Simulation summary

Al6S7 (P2_1/m) / DFT (PBEsol) / mean first-shell distance at the Al site: 2.472 Å
Al2NAs (Cm), on the lattice of Ga2NAs / r2SCAN meta-GGA (remark: doubtful: the result may have an error that comes from the set-up or the analysis) / mean first-shell distance at the Al site: 2.150 Å
LaLuAl2O6 (Pm) / r2SCAN meta-GGA / mean first-shell distance at the Al site: 2.030 Å